Calculated properties

Q: What does vdW-DF-C09 give for WO3 (P-421m) (-1.5% biaxial strain in the (100) plane) (remark: doubtful: the cells may differ in a second way, such as a distortion that only some of them made, so their differences needn't come from the stated change)?
A: The theoretical smallest direct gap is 1.336 eV.
Experiment gives unstrained WO3 (P21/c) a smallest direct gap of 3.5 eV (direct optical gap, photoelectrochemical).

Task: estimate the DSH result for Ca2 Se3 Sn1 (P-3m1).
Answer: theoretical smallest direct gap 2.090 eV